r2SCAN+rVV10 run on silicon-doped tetragonal-phase ZrO2 (P42/nmc), doping level 6.25% of cation sites, 0% biaxial strain relative to the polar phase's (001) plane, lowest-energy orientation for this phase, one Zr30Si2O64 SQS cell (remark: the tetragonal cell is distorted, and is tetragonal only on average) finished: effective coordination of Si atoms = 4.0, average bond length of Si = 1.669 Å, effective coordination of Zr atoms = 6.3, average bond length of Zr = 2.133 Å, effective coordination of O atoms = 2.9, average bond length of O = 2.075 Å
transition-state theory on optB88-vdW//r2SCAN+rVV10 run on clean (110) facet of W, reaction Hf(NMe2)4 → C8H23HfN4* + H* (by C-H scission; Hf(NMe2)4 = tetrakis(dimethylamido)hafnium) at a full inhibitor layer of trimethoxy(phenyl)silane (bound by SiPh(OMe)3 → SiC9H13O3* + ½ H2; 1.3 per nm²), 10 Pa gas pressure, 1.48 nm² cell (remark: not checked against measurements; with estimated vibrations) finished: Arrhenius activation energy of the reaction from the adsorbed state at 250 °C = 0.82 eV, decadic logarithm of the rate coefficient in s⁻¹ for reaction out of the adsorbed state at 250 °C = 0.6, lg of the reactive collision probability at the surface at 250 °C = -7.0